## rhombohedral YCd₂SbO₆ (#146)
r²SCAN+D3(BJ)-ATM results
calculated largest energy gap near the Fermi level: 2.496 eV
calculated gap between the highest occupied and lowest unoccupied levels: 2.496 eV

## monoclinic CdZn₃S₂Te₂ (#6), Te_Zn[0] (site 3 of 3), 32-atom host supercell
r2SCAN results
calculated largest energy gap near the Fermi level: 0.584 eV
calculated gap between the highest occupied and lowest unoccupied levels: 0.584 eV

## monoclinic NaHf₂VF₁₁ (#12), Va_F[0] (site 5 of 5), 30-atom host supercell
r²SCAN+D3(BJ) results
calculated largest energy gap near the Fermi level: 5.251 eV
calculated gap between the highest occupied and lowest unoccupied levels: 1.712 eV

## monoclinic Cd₂Hg₂SeTe₃ (#6), Mn_Cd (next to 1 Se and 3 Te), substituted fraction x = 1/8
HSE06 results
calculated largest energy gap near the Fermi level: 0.250 eV
calculated gap between the highest occupied and lowest unoccupied levels: 0.250 eV
total spin moment per cell: 5 Bohr magnetons
maximum spin magnetic moment on a single atom: 4.528 Bohr magnetons

## Sr2MnAsO6 (I4/m), Br substituting for O (site 1 of 2), 1 in 24
r²SCAN0 results
remark: doubtful
calculated largest energy gap near the Fermi level: 0.380 eV
calculated gap between the highest occupied and lowest unoccupied levels: 0.000 eV

## Pb5S2Se3 (Immm), neutral Se vacancy (site 1 of 2), 30-atom cell
HSE06 results
calculated largest energy gap near the Fermi level: 0.420 eV
calculated gap between the highest occupied and lowest unoccupied levels: 0.420 eV

## CaMnGe2O7 (C2)
PBEsol+U results
calculated largest energy gap near the Fermi level: 1.069 eV
calculated gap between the highest occupied and lowest unoccupied levels: 1.069 eV

## tetragonal YCuOSe (#129), Li_Cu, substituted fraction x = 1/8
HSE06 results
calculated largest energy gap near the Fermi level: 2.588 eV
calculated gap between the highest occupied and lowest unoccupied levels: 2.588 eV
measured: undoped YCuOSe (P4/nmm): optical gap = 2.58 eV (polycrystal, bulk sample)